Computed values

Formula  Space group  Case  Functional  Total magnetic moment per atom [μB/atom]  lab value
B2 CoFe  Pm-3m  -3% biaxial strain in the (111) plane, other dimensions held  mTASK  2.4  unstrained CoFe (CuZn type, Pm-3m): saturation moment per atom 2.35 μB (0 K, ordered state)